Simulation summary

Compound, Functional, Remark, Result
individual Zr adatom at the Al(111) B-step with triangular microfacets, transition-state theory on PBEsol with r2SCAN+rVV10's prefactor, "the same calculation in r2SCAN+rVV10 missed its lab check on barriers; the search for paths was incomplete; a lower site may have been missed; the adatom is metastable, as it's lower once it enters or rearranges the surface; a saddle lies slightly off the traced path; the prefactor is assumed, and may be tenfold off; only a scale, as the barrier is under 3 kT", per-path rate constant for interlayer exchange down the step at 25 °C 1.9e+12 s⁻¹; per-path rate constant for interlayer exchange down the step at 100 °C 1.9e+12 s⁻¹; per-path rate constant for interlayer exchange down the step at 250 °C 1.9e+12 s⁻¹; per-path rate constant for interlayer exchange down the step at 400 °C 1.9e+12 s⁻¹
a single Ti adatom at a B step (with a triangular microfacet) of Cu(111), transition-state theory on PBEsol with r2SCAN+rVV10's prefactor, "the same calculation in r2SCAN+rVV10 missed its lab check on barriers; the prefactor is assumed, and may be tenfold off; only a scale, as the barrier is under 3 kT", per-path rate constant for interlayer exchange down the step at 100 °C 1.5e+11 s⁻¹; per-path rate constant for interlayer exchange down the step at 250 °C 3e+11 s⁻¹; per-path rate constant for interlayer exchange down the step at 400 °C 4.5e+11 s⁻¹